HSE12s gives the (11-20) surface of KRhF6 in R-3 (3.7 Å film) a magnetic moment of 0.25 Bohr magnetons per atom.
LDA predicts that KGeVCl6 in P312 has a magnetic moment of 0.22 Bohr magnetons per atom.